| crystal | symmetry | functional | remark | density of states within about 0.2 eV of the Fermi energy [states/eV per atom] |
|---|---|---|---|---|
| BaCaMn2Bi4 | P4mm, No. 99 | PBEsol | not the ground state; doubtful | 0.669 |